DFT results

With DFT-HSE06, we obtain for RbKS [Pnma, orthorhombic] a calculated minimum direct energy gap of 3.41 eV and a calculated energy gap including spin-orbit interaction of 3.41 eV.
With DFT-HSE06, we obtain for GdCuO2 [R-3m, rhombohedral] a calculated minimum direct energy gap of 3.99 eV.
With DFT-HSE06, we obtain for V6O11 [P-1, triclinic] a calculated minimum direct energy gap of 1.25 eV, a theoretical density of 4.69 g/cm3 and an E_hull (compound itself excluded from the hull) of 21 meV per atom.
With DFT-HSE06, we obtain for Ca5B4TeO14 [P4/mnc] a calculated minimum direct energy gap of 4.91 eV.